Calculated properties

r2SCAN run on Ca2Ag2AlGa5 [Amm2] finished: formation enthalpy = -0.35 eV/atom
r2SCAN+SOC run on Li₂NbF₆ [#162] (remark: doubtful: it includes the strain energy of another functional's geometry) finished: formation enthalpy = -3.20 eV/atom
PET-OMAD-S (machine-learned potential) run on RhPt₈Pd₂ [#12] finished: formation enthalpy = -0.03 eV/atom
r2SCAN run on W₂RuSe₄ [#2] finished: formation enthalpy = -0.55 eV/atom
SG4 run on TiCuSb [#139] (remark: doubtful: it includes the strain energy of another functional's geometry) finished: formation enthalpy = -0.31 eV/atom
PET-MAD-S 1.6 (machine-learned potential) run on Y5AgSeS3 [Cm] finished: formation enthalpy = -1.81 eV/atom
N12 run on Cs2Rb4Au6Sb3As [Pm] finished: formation enthalpy = -0.39 eV/atom
BLYP run on HfTi₂Ir₂PdZnIn₂ [#38] (remark: doubtful: it includes the strain energy of another functional's geometry) finished: formation enthalpy = -0.51 eV/atom
rev-vdW-DF2 run on BaCu₂In [#166] (remark: doubtful: it includes the strain energy of another functional's geometry) finished: formation enthalpy = -0.16 eV/atom
vdW-DF3-opt2 run on Sn₂Ge₁₁Si₃ [#6] finished: formation enthalpy = 0.05 eV/atom
r2SCAN run on Ba₃Ag₈ [#71] finished: formation enthalpy = -0.22 eV/atom
HSE06 run on Mg₂Sc₂Cu [#139] (remark: doubtful: it includes the strain energy of another functional's geometry) finished: formation enthalpy = -0.15 eV/atom
r2SCAN run on Sm₃YRh₄ [#229] finished: formation enthalpy = -0.60 eV/atom
r2SCAN run on TaMnPt2 [I4/mmm] (remark: doubtful: it includes the strain energy of another functional's geometry) finished: formation enthalpy = -0.67 eV/atom
rVV10 run on W₂Mo₃S₆Se₄ [#8] finished: formation enthalpy = -0.78 eV/atom
optPBE-vdW run on Fe₄Si₅Ge₃ [#5] finished: formation enthalpy = -0.05 eV/atom
HSE06 run on BaCoO₃ [#63] (remark: doubtful: it includes the strain energy of another functional's geometry) finished: formation enthalpy = -1.77 eV/atom
PET-OMAD-S (machine-learned potential) run on La₆GeSe₅ [#12] finished: formation enthalpy = -1.75 eV/atom
HSE06 run on Ta8Ag [I4/mmm] (remark: doubtful: it includes the strain energy of another functional's geometry) finished: formation enthalpy = 0.07 eV/atom
PBEsol run on Cu₄Hf₂Se₅S [#6] finished: formation enthalpy = -0.74 eV/atom
rVV10 run on Hf₃TaSe₈ [#10], free-standing 2D crystal, 1-layer-thick film finished: formation enthalpy = -1.01 eV/atom
PET-MAD-S 1.6+D3(BJ) (machine-learned potential) run on SbAsSe₄ [#8] finished: formation enthalpy = -0.15 eV/atom
PBEsol run on AgPdAuSn₄ [#10] finished: formation enthalpy = -0.24 eV/atom
LDA run on Fe₄NiAl₃ [#65] (remark: doubtful) finished: formation enthalpy = -0.28 eV/atom
HSE06 run on In₂Al₄As₃Sb₃ [#8] finished: formation enthalpy = -0.36 eV/atom
PBEsol run on La₃CoAl₃Sn₂ [#189] finished: formation enthalpy = -0.59 eV/atom
PET-MAD-S 1.6 (machine-learned potential) run on SrMgPt₂Sn [#119] finished: formation enthalpy = -0.91 eV/atom
PBEsol+D3(BJ) run on Mg₅SSe₄ [#82] (remark: doubtful: it includes the strain energy of another functional's geometry) finished: formation enthalpy = -1.23 eV/atom
r2SCAN+D4 run on chalcopyrite AgAlTe₂ (remark: doubtful: it includes the strain energy of another functional's geometry) finished: formation enthalpy = -0.41 eV/atom
MACE-MPA-0 (machine-learned potential) run on Cu5Al2Si [I4/mmm] finished: formation enthalpy = -0.10 eV/atom
MACE-MPA-0 (machine-learned potential) run on Mg₂ZnCd₃Se₄Te₂ [#8] finished: formation enthalpy = -0.79 eV/atom
HSE06 run on LaIrRhAs2 [P4/nmm] (remark: doubtful: it includes the strain energy of another functional's geometry) finished: formation enthalpy = -1.11 eV/atom